Computed values

Q: What does DFT-r2SCAN give for cubic LaCu4Zn [F-43m]?
A: The electronic DOS at the Fermi energy is 0.53 per eV per atom.

Task: estimate the DFT-r2SCAN result for orthorhombic V13Ga3 [Amm2].
Answer: electronic DOS at the Fermi energy 0.77 per eV per atom